First-principles data

* spinel cadmium aluminate, temperature: 600, carriers: holes, doping: 19: r2SCAN's bands with HSE06's correction to the gap (with spin-orbit coupling) computed E$_{gap}$ with SO coupling 4.50 eV
* LaBiO2Te [I41/amd]: r2SCAN+rVV10 low-frequency dielectric constant 36.4
* GaSeBr [Pnnm]: HSE06+D3 computed electronic band gap 3.22 eV
* bismuth telluride bromide [P3m1]: r2SCAN+D4 min. optical phonon freq. 70 cm^-1, highest Γ-point phonon frequency including LO–TO splitting 164 cm^-1, total width of the hyperbolic bands 51 cm^-1, ω$_{min}$ of the polar optical modes 70 cm^-1
* EuPaS4 [I41/amd]: r2SCAN atomic volume 23.4 Å³ per atom
* CsCd$_{4}$Sb$_{2}$I$_{3}$ [P$\bar{4}$m2]: r2SCAN+rVV10 m$_{e}$* 0.18 m0
* La2ZnO4 [I4/mmm]: GW (G0W0 from r2SCAN) computed electronic band gap 2.42 eV
* Ba4Nb10O25 [I-4]: r2SCAN, for the best-conducting or the mean polarisation energy of the first plasmon for the polarisation of highest conductivity or averaged over polarisations 1.12 eV